DFT results

Q: What does r2SCAN+rVV10 give for SrAl2Se4 in Cccm, No. 66?
A: The n-type DOS effective mass is 0.66 m₀, the electron effective density of states (Nc) at 300 K is 1.4e+19 cm⁻³, the ΔE to next CB is 0.03 eV, the hole effective mass m_h* is 0.85 m₀, the valence band DOS mass is 2.1 m₀ and the N_v at 300 K is 7.7e+19 cm⁻³.